Simulation summary

SrNb$_2$Se$_4$ (Pbcm) | evGW0 from r2SCAN | minimum vertical QP gap in eigenvalue-only self-consistent GW with fixed W (evGW0): 1.22 eV
Sr$_2$MgSb$_2$ (P4$_2$/mcm) | r2SCAN+rVV10 | crystal density: 4.43 g/cm^3 | energy relative to competing phases: 68 meV per atom | cohesive energy of the solid: 3.31 eV/atom
NiPd$_2$B (Pnma) | DFT (r2SCAN) | atomic volume: 11.6 A^3/atom
AgScS$_2$ (P3m1), (10$\bar{1}$0) surface plane | DFT (r2SCAN) (remark: may be polar) | specific surface energy: 0.64 J/m²
KPb$_2$BiSe$_4$ (R$\bar{3}$m), $\mathrm{V_{Pb}}$ (q = 0) defect | DFT (r2SCAN) | total magnetic moment difference (cell with one vacancy minus perfect cell): 0.00 μ_B
GdO (P3m1) | r2SCAN+rVV10 | incompressibility: 98 GPa
CaMgInSiSb (P3m1) | r2SCANh | magnetic moment per atom: 0.00 Bohr magnetons per atom
SrBON (R3c), (11$\bar{2}$0) surface plane | DFT (r2SCAN) (remark: a learned potential puts a cut that couldn't be used 0.16 J/m² lower) | electron affinity (semilocal DFT): -1.60 eV | semilocal IP: 2.33 eV
Ti$_3$N$_4$ (Cmmm) | DFT (r2SCAN) | magnetic moment per atom: 0.00 Bohr magnetons per atom
Be$_3$TaN$_3$ (P$\bar{6}$m2) | r2SCANh | atomic volume: 7.8 A^3/atom
Pd$_4$Al$_3$Ge (R3), (10$\bar{1}$1) surface plane | DFT (r2SCAN) | specific surface energy: 1.29 J/m²
La4Re6O19 (I23), (110) surface | r2SCAN+rVV10 | specific surface energy: 1.54 J/m²
Mn$_2$CoGa (P4/nmm), elements: metals | DFT (r2SCAN) | minimum anti-site pair energy: 0.62 eV
Hf$_3$Os$_2$Sn$_2$ (I4/mmm) | DFT (r2SCAN) | crystal density: 13.45 g/cm^3 | cohesive energy of the solid: 6.39 eV/atom | density of states at the Fermi energy: 0.62 per eV per atom
Ta$_3$Nb$_4$N$_8$ (P$\bar{6}$m2) | DFT (r2SCAN) | proportion of the equilibrium particle surface occupied by the dominant facet type: 54 % | ECS flatness: 2.36 | elongation of the Wulff polyhedron: 1
LaNiIrGa$_2$ (P4/nmm), (1 0 3) surface plane | DFT (r2SCAN) (remark: on (103), next to Ir and La) | r2SCAN energy of CH$_4$ fragments coadsorbed on neighboring sites: -0.27 eV
Ni$_3$SnGe$_2$ (Immm), slab: large | RPBE (remark: −1.00 eV and −1.05 eV on other faces) | E$_{ads}$(Cl) from RPBE: -0.55 eV
CsCu$_2$PaSe$_4$ (C2/m) | DFT (r2SCAN) | shear modulus μ: 15 GPa | elastic modulus: 38 GPa
Sr$_4$Bi$_3$F$_{17}$ (R$\bar{3}$) | r2SCAN+rVV10 | incompressibility: 82 GPa
pyrochlore Tm$_2$Pt$_2$O$_7$ | r2SCAN+rVV10 | crystal density: 10.95 g/cm^3 | energy relative to competing phases: -143 meV per atom
Zr25O30SeS19 (C2) | hybrid DFT (HSE06) | computed band gap with SOC: 1.73 eV | crystal density: 5.77 g/cm^3 | energy relative to competing phases: 115 meV per atom
Fe3Te4 (I-42m) | DFT (r2SCAN) (remark: the magnetic order is undecided) | magnetic moment per atom: 0.57 Bohr magnetons per atom
Co$_7$GeF$_{16}$ (Pm) | r2SCAN+U | shear modulus μ: 23 GPa | elastic modulus: 62 GPa
ZrNbNi$_6$ (Cmmm), (1 0 1) surface plane, NM calculation | DFT-PBEsol | E$_{vac}$ − E$_F$: 4.62 eV
BaSrSiO4 (Pnma) | the study of doping limits (r2SCAN, against HSE06's band edges) | n-type pinning energy below the CBM: -0.40 eV
CuMg30GaV16O72 (P3) | DFT (r2SCAN) | atomic volume: 9.9 A^3/atom
alpha-GaGeTe | an optimally tuned hybrid (PBE-based) | tuned SR EXX fraction: 25.7 % | spatial spread of the Wannier orbital on which the hybrid functional is tuned: 2.48 Å²
Hf4Nb8TlSi12Sb8Te4 (Cmmm) | r2SCAN+rVV10, for its lowest face | surface formation energy per unit area: 0.28 J/m² | Φ: 3.33 eV
In$_3$SbSe$_3$ (Pnma) | r2SCAN+rVV10 | minimum anti-site pair energy: 2.21 eV
BeZnGa$_2$As$_2$Te$_2$ (P2) | DFT (r2SCAN) | formation energy per atom: -0.45 eV/atom
DyOCl (P4/nmm) | r2SCAN+rVV10 | shear modulus μ: 45 GPa | elastic modulus: 116 GPa
Na$_2$Zn$_{11}$S$_{12}$ (P$\bar{4}$m2), face: (1 1 12) | r2SCAN+rVV10 | {1 1 12} Wulff area fraction: 37 %